Simulation summary

Within LAK on r²SCAN geometries, an O atom (bonded to 3 In and 1 Zn; 2.79 Å from the defect) at interstitial H (charge -1; as H on metal; nearest metals In at 2.1 Å, In at 2.1 Å, Zn at 2.7 Å, Ga at 2.7 Å and In at 2.7 Å) in non-crystalline InGaZnO4 (remark: such values missed their lab check; a learned potential made the glass; usually not the lowest form at this charge) is found to have a quadrupole coupling C_Q of ¹⁷O of 1.87 MHz.